amorphous InGaZnO4, O atom (bonded to 2 Ga and 1 Zn; to 2 Ga and 2 Zn without the defect; 3.35 Å from the defect) at an O vacancy (charge +2; the missing O was bonded to 1 In, 1 Ga and 2 Zn; nearest metals Zn at 1.9 Å, Ga at 2.4 Å, Zn at 2.5 Å, In at 2.6 Å and Ga at 3.4 Å)
functional: LAK on r²SCAN geometries
remark: such values missed their lab check; a learned potential made the glass; includes a lasting rearrangement of the glass
NQCC C_Q for ¹⁷O: -4.81 MHz